Calculated properties

Ga₂ZnSiS₆ (space group C2) by r2SCAN+rVV10 -> density ρ 3.39 g/cm3, formation energy with respect to competing phases 20 meV per atom, E_coh per atom 3.93 eV atom⁻¹